Computed values

PET-OMat-S (machine-learned potential) predicts that the neutral point defect H_i in trigonal BaCu2GeS4 in P3121 (24 atoms per supercell, pure elements as reference) has an E_form of 0.9 eV.
r²SCAN gives monoclinic Co2Pt2Ni3 intermetallic in C2/m a bulk modulus K of 222 GPa.
r²SCAN predicts that the (100) face of tetragonal strontium palladium gold arsenide (SrPdAuAs2) in P4/nmm (d_slab = 6.7 Å) has a surface formation energy of 0.8 J/m².
HSE gives the (100) face of tetragonal strontium calcium germanide (SrCaGe) in P4/nmm (d_slab = 22.0 Å) an electron affinity χ of 2.4 eV.
vdW-DF2 gives a (001) film of lutetium zirconium oxide (Lu2ZrO5) (about 11 Å thick, orientation given in the ordered crystal's axes, with lanthanum in place of the outermost lutetium) an IP of 3.3 eV.
LDA gives the point defect Ag_Zn (site 2 of 3) in orthorhombic Ca2Pt3PdZn4 intermetallic in C222 (1 of 12 replaced) an average DOS within approximately ±0.4 eV of the Fermi level of 0.288 states/eV per atom.
HSE gives GeSi7 in Pmn21 a calculated widest band gap in the vicinity of the Fermi level of 1.087 eV and a calculated E_LUMO − E_HOMO of 1.087 eV.
r²SCAN gives the point defect Rb_Cs (3-fold site) in triclinic cesium indium sulfide (Cs4In2S5) in P-1 (1 of 16 replaced) an a of 7.919 Å, a unit-cell edge length b of 9.801 Å, a cell length c of 11.21 Å, an average nearest-neighbor distance at the 3-coordinate dopant site of 3.374 Å and a volume change per atom of -0.211 %.
r²SCAN gives the neutral point defect Va_Mg (next to 2 Bi and 10 Mg) in hexagonal Mg14MnBi intermetallic in P-6m2 (32 atoms per supercell, pure elements as reference) an E_form of 0.5 eV.
r²SCAN+SOC gives tetragonal dysprosium bismuth vanadium oxide (DyBiV2O8) in I-4m2 a magnetic moment per atom of 0.4 μB/atom.
r²SCAN+SOC predicts that the point defect W_Mo in orthorhombic Hf2MoZn2 intermetallic in Cmmm (1 of 7 replaced) (remark: doubtful: it includes the strain energy of another functional's geometry) has a substitutional energy of 0.4 eV.
r²SCAN+D3(BJ) gives monoclinic TaMo3SeS5Te2 in Cm a volume of 20 Å³ per atom.
SOGGA predicts that the (110) surface of Hf4C3N in P4/mmm (4.6 Å film) has an average DOS within approximately ±0.2 eV of the Fermi level of 0.268 states/eV per atom.
PET-OMat-S (machine-learned potential) gives monoclinic Sr6IrRhC6P4N2 in Pm a G_VRH of 15.64 GPa, a Hill-averaged Young's modulus of 40.19 GPa, a largest normal-mode wavenumber at the simulation cell's Brillouin-zone center of 1765 cm⁻¹, an energy of mixing ΔE_mix (reference states: Sr3IrC3P2N and Sr3RhC3P2N, both in space group Pm) of -7.547 meV/atom, a Voigt-Reuss-Hill Poisson ratio ν_VRH of 0.285 and a v_L (polycrystal) of 3.626 km s⁻¹.
GGA-PBEsol predicts that Zn substituting for Sn (site 3 of 3) in Au5InSn6 in P-3m1 (1 in 18) has a substitutional energy of 0.3 eV.
HSE gives the point defect In_Ag in orthorhombic Ag2Cu3Al8 intermetallic in Cmmm (1 of 4 replaced) an average DOS within approximately ±0.4 eV of the Fermi level of 0.245 states/eV per atom.
r²SCAN predicts that the (110) surface of TlTaF6 in Fm-3m (10.0 Å film) has an IP of 8.2 eV.
HSE gives the (10-10) surface of YZrP2 in R-3m (6.6 Å film) a calculated band gap of 0.0 eV.
r²SCAN gives the point defect F_O in cubic molybdenum oxide (MoO2) in Fm-3m (1 of 32 replaced) a total spin moment per cell of 31 μ_B and a maximum spin magnetic moment on a single atom of 1.405 μ_B.
SOGGA gives Nb6AlGaC2 in Amm2 (remark: doubtful: it includes the strain energy of another functional's geometry) a formation energy per atom of -0.5 eV/atom.
r²SCAN+D3(BJ)-ATM predicts that Bi substituting for Se (3-fold site) in TiSe5 in Cmcm (3.33% Bi) (remark: doubtful: the moment doesn't fit the electron count, so bands are partly filled on this k-mesh) has a total spin moment per cell of 0.679 μ_B and a maximum spin magnetic moment on a single atom of 0.155 μ_B.
GW (G0W0@r²SCAN) gives orthorhombic barium strontium tantalum nitride (BaSr2TaN3) in Amm2 a calculated band gap of 1.7 eV.
r²SCAN gives the (110) face of tetragonal SrMg3La2 intermetallic in P4/mmm (d_slab = 8.4 Å) a WF of 3.1 eV.
r²SCAN gives the (100) surface of La2Mn2O3Se2 in I4/mmm (6.0 Å film) (remark: not the ground state) a surface formation energy of 1.0 J/m².
rev-vdW-DF2 predicts that the point defect Pb_Na in hexagonal sodium beryllium arsenide (NaBeAs) in P63/mmc (1 of 8 replaced) (remark: doubtful: it includes the strain energy of another functional's geometry) has a substitutional energy of 1.8 eV.
GGA-PBEsol predicts that the (110) face of tetragonal Co2Ni3 intermetallic in I4/mmm (d_slab = 3.4 Å) has a calculated band gap of 0.0 eV.
r²SCAN+D3(BJ)-ATM gives As substituting for P (6-fold site) in KZn4P3 in R-3m (1 in 12) a substitutional energy of 0.0 eV.
r²SCAN+rVV10 predicts that the neutral point defect Va_Se (site 5 of 8) in triclinic ordered NbW0.5Mo0.5Se4 in P1 (supercell of 24 atoms) (remark: doubtful: the average over energy may be far from the value at the Fermi level itself, and can even change the other way) has an average DOS within approximately ±0.4 eV of the Fermi level of 0.337 states/eV per atom.
HSE predicts that the (11-20) surface of NiAs-type NbS in P63/mmc (9.8 Å film) has a WF of 3.9 eV.
r²SCAN gives the point defect Cu_Zn in hexagonal strontium nickel zinc phosphide (Sr2NiZn2P3) in P63/mmc (1 of 12 replaced) an a of 4.001 Å, a cell length c of 23.19 Å, an average nearest-neighbor distance at the 4-coordinate dopant site of 2.412 Å and a volume change per atom of -0.406 %.
r²SCAN predicts that the neutral point defect Va_C (site 2 of 2) in monoclinic tantalum vanadium carbide (TaV5C6) in C2/m (36 atoms per supercell, pure elements as reference) has an E_form of -0.2 eV.
SevenNet-l3i5 (machine-learned potential) predicts that the point defect H_O in rhombohedral AuOCl in R-3 (1 of 12 replaced) has a substitutional energy of 1.0 eV.